{"formula": "one CO molecule on suspended single-layer h-BN with a tetravacancy (one N plus its three neighbors) whose 6 edge atoms are substituted with O", "case": "at the maximum of the minimum-energy path through the sheet", "xc": "r2SCAN+rVV10", "out-of-plane distance of the mass center from the middle plane of the sheet [Å]": 0.17, "in-plane separation between the molecular center of mass (COM) and the center of the defect [Å]": 0.01, "acute angle between the line from the molecule's O to its C and the sheet's normal [degrees]": 2, "atoms-in-molecules (AIM) net charge of the molecule [e]": -0.01, "min. r(C_mol···O_sheet) [Å]": 2.70, "shortest distance from the molecule's O to the sheet's O [Å]": 2.61}